First-principles data

1. amorphous InGaZnO4 with 6.9 OH per nm², band of the antisymmetric C-H stretch of CH3 bonded to Al (2 modes per cell) at the reacting site before the step O-AlMe(OiPr)* + H2O → O-Al(OH)(OiPr)* + CH4 (earlier: AlMe2(OiPr) monomer binds at O-H and loses Me as CH4), 1.2 nm² cell: PBEsol (remark: not checked against measurements; one small patch, and a learned potential made the glass; rough, from few k-points) IR intensity per cell summed over both in-plane directions 25 km/mol
2. non-crystalline SiO2 with 1 mol of OH per 6 mol of Si (simulation cell Si36O75H6), one NO molecule, most favorable site in one cell, center to nearest glass atom 3.14 Å before insertion, shortest contact after insertion 2.90 Å for N–O, no thermal motion: r2SCAN+rVV10 (remark: the glass is a bond-switching model; the search can miss sites where the gas takes an electron or reacts) guest harm. vib. freq. (highest, glass fixed) 1990 1/cm, 2nd largest harmonic wavenumber of the guest species with the host immobilized 150 1/cm, 3rd highest harmonic eigenfrequency of the guest with the glass immobilised 90 1/cm, 4th highest guest harmonic frequency in the frozen-host approximation 70 1/cm, 5th highest guest harmonic frequency in the frozen-host approximation 60 1/cm, 6th highest guest harmonic frequency in the frozen-host approximation 50 1/cm